Computed values

formula; space group; functional; result
Sr2NbWN5; Cmc21; DFT (r2SCAN); "electric field gradient Vzz at Nb 7.82 ×10²¹ V/m²; asymmetry parameter of the electric field gradient at Nb 0.82; magnitude of e²qQ/h at the Nb site 60.5 MHz; highest zero-field quadrupole resonance frequency of the Nb nuclei 9.52 MHz; electric field gradient Vzz at W -22.8 ×10²¹ V/m²; asymmetry parameter of the electric field gradient at W 0.73"
MgPd9Al2; P4/mmm, tetragonal; DFT (r2SCAN); "electric field gradient Vzz at Mg 0.20 ×10²¹ V/m²; asymmetry parameter of the electric field gradient at Mg 0.00; magnitude of e²qQ/h at the Mg site 0.955 MHz; highest zero-field quadrupole resonance frequency of the Mg nuclei 0.287 MHz; electric field gradient Vzz at Al -0.17 ×10²¹ V/m²; asymmetry parameter of the electric field gradient at Al 0.00"
RbCrI3; C2/c, monoclinic; r2SCAN+U+rVV10; "electric field gradient Vzz at Rb -1.82 ×10²¹ V/m²; asymmetry parameter of the electric field gradient at Rb 0.88; magnitude of e²qQ/h at the Rb site 5.88 MHz; highest zero-field quadrupole resonance frequency of the Rb nuclei 3.30 MHz"
LiTl2CdCl5; Cmc21, orthorhombic; r2SCAN+rVV10; "electric field gradient Vzz at Li 0.105 ×10²¹ V/m²; asymmetry parameter of the electric field gradient at Li 0.38; magnitude of e²qQ/h at the Li site 0.102 MHz; highest zero-field quadrupole resonance frequency of the Li nuclei 0.052 MHz; electric field gradient Vzz at Cd 3.93 ×10²¹ V/m²; asymmetry parameter of the electric field gradient at Cd 0.81"